Formula	Case	Functional	Remark	Initial-state Zn 1s binding-energy shift (relative to its element's mean in the defect-free film) [eV]	Initial-state Zn 1s binding-energy shift (relative to the same atom without the defect) [eV]
amorphous InGaZnO4 (cooled at 3 K/ps)	Zn atom (neighbours O at 1.87, 1.92 and 2.01 Å; H at 1.65 Å; nearest metal Zn at 2.87 Å; 1.65 Å from the defect) at an O vacancy holding two H (charge 0; as two H on metals; the missing O was bonded to 2 In, 1 Ga and 1 Zn; nearest metals Ga at 1.7 Å, Zn at 2.0 Å, In at 2.2 Å, In at 2.6 Å and Zn at 3.3 Å)	DFT-r2SCAN	not checked against measurements; a learned potential made the glass; with the core hole its sign may differ	0.76	0.64